Simulation summary

Rb2ThF6 (P-62m, No. 189), substitutional Pr on the Th site | r2SCAN with HSE06 band edges (remark: further charges may be stable) | number of unpaired non-4f electrons (q = 0): 1 | number of unpaired non-4f electrons (q = -1): 0.00
C5H7AgO2 (P21/c, No. 14) | r2SCAN+rVV10 | enthalpy of formation: -0.30 eV per atom
dibarium trisilicate (P21, No. 4), substitutional Cl on the O site, site 2a at 0.5 0.36 0.71, in the growth that favours it most | r2SCAN with HSE06 band edges | defect formation energy of the +1 charge state for E_F at the valence band edge: 0.17 eV | defect formation energy of the 0 charge state for E_F at the valence band edge: 4.65 eV | defect formation energy of the -1 charge state for E_F at the valence band edge: 7.32 eV
Li2FeSiO4 (Pmn21), (010) surface, ending in 2 Li over 2 O, from the bulk band edges | HSE06 | EA: 0.89 eV
Ca2YW2O8(AsO4) (I41/a, No. 88), (001)-oriented surface, outermost layer 2 O, subsurface Ca, from the bulk band edges | HSE06 | EA: 3.00 eV
YBiO4 (P2/c, No. 13), substitutional Dy on the Y site | r2SCAN with HSE06 band edges | number of unpaired non-4f electrons (q = +3): 1 | number of unpaired non-4f electrons (q = +2): 0.00 | number of unpaired non-4f electrons (q = 0): 0.00
HoPdAs (Pnma), (100) surface, ending in Ho over Pd | r2SCAN | surface energy per unit area: 1.51 J/m2
ordered Mg0.25Zn0.75O (Pmn21, No. 31), substitutional Li on the Zn site, site 4b at 0.25 0.33 0.5 | r2SCAN with HSE06 band edges (remark: further charges may be stable) | unpaired-spin count for q = 0: 1 | unpaired-spin count for q = -1: 0.00
(110) bismuth iridate surface (Fd-3m, No. 227), outermost layer a half-occupied layer of BiIr, subsurface 2 O | r2SCAN | mean in-plane tensile surface stress: -0.9 N/m
MgCd2Te3 (Cc, No. 9), Cd vacancy, site 4a at 0.0 0.25 0.5, in the growth that favours it most | r2SCAN+rVV10 with HSE06 band edges (remark: further charges may be stable) | defect formation energy E^f for a mid-gap Fermi level: 1.35 eV
(010) Na2PtSe2 surface (Cmc21, No. 36), outermost layer Se, subsurface Na | r2SCAN | vertical relaxation of surface selenium (negative towards the centre of the slab): 0.16 Å
(211) cubic silver orthophosphate surface, outermost layer 2 O, subsurface Ag and, on the other side, outermost layer O, subsurface Ag | r2SCAN | surface energy averaged over both terminations: 0.54 J/m2 | position of filled surface states above the valence band edge: 0.17 eV | mean surface stress (f_xx + f_yy)/2 (tension positive): 0.3 N/m
(10-1) Magnéli phase V5O9 surface, outermost layer O, subsurface O, O and 2 V | r2SCAN | surface energy per unit area: 1.11 J/m2
(110) dicobalt carbide surface (Pnnm, No. 58), outermost layer Co, subsurface Co and 2 C | r2SCAN | vertical relaxation of surface cobalt (negative towards the centre of the slab): 0.00 Å
Cd2ZnO3 (Imm2), (110) surface, ending in half a plane of O over Cd, from the bulk band edges | r2SCAN | EA: 5.28 eV
PdZrTe2 (P3m1, No. 156) | r2SCAN+rVV10 | vertical distance between the top and bottom atoms of a layer: 3.80 Å | layer strain upon isolation from the bulk: 0.0 % | stacking period per layer in the parent crystal: 7.01 Å | shortest interlayer contact distance d_min: 4.06 Å
Bi2OS2 (P4/nmm, No. 129), Bi vacancy, site 2c at 0.25 0.25 0.63 | r2SCAN+rVV10 with HSE06 band edges (remark: further charges may be stable) | charge-state transition level (+/3+) referenced to the VBM: 0.04 eV | charge-state transition level (+/3+) under the CBM: 1.24 eV | charge-state transition level (-/+) referenced to the VBM: 0.59 eV | charge-state transition level (-/+) under the CBM: 0.69 eV | charge-state transition level (3-/-) referenced to the VBM: 0.59 eV | charge-state transition level (3-/-) under the CBM: 0.69 eV
A-lanthana, La vacancy, in the growth that favours it most | r2SCAN with HSE06 band edges (remark: further charges may be stable) | defect formation energy of the +3 charge state for E_F at the valence band edge: 2.52 eV | defect formation energy of the +2 charge state for E_F at the valence band edge: 2.96 eV | defect formation energy of the +1 charge state for E_F at the valence band edge: 3.81 eV | defect formation energy of the 0 charge state for E_F at the valence band edge: 4.97 eV | defect formation energy of the -1 charge state for E_F at the valence band edge: 6.03 eV | defect formation energy of the -3 charge state for E_F at the valence band edge: 8.76 eV
(001) Sc3Cu4Si4 surface (Immm, No. 71), outermost layer ScSi2, subsurface Sc | r2SCAN | E_vac − E_F: 4.63 eV
KLYF (P21/c, No. 14), Y-on-Li antisite | r2SCAN with HSE06 band edges | emission linewidth at room temperature for hole capture by the +1 charge state: 0.80 eV
(001) MnRh5Al4 surface (P4/mmm, No. 123), outermost layer Rh, subsurface Al | r2SCAN | E_vac − E_F: 4.18 eV
ordered Mg0.75Zn0.25Se (P-43m, No. 215), neutral Zn vacancy, Zn-rich | r2SCAN+rVV10 | formation energy: 4.48 eV
BaGa2O(BO3)2 (R32), (10-14) surface, ending in O over Ga, O and O | r2SCAN | computed surface gap: 3.64 eV
(121) Li3AuS2 surface (Ibam, No. 72), outermost layer a half-occupied layer of Au, subsurface Li, from the bulk band edges | r2SCAN | EA: 2.23 eV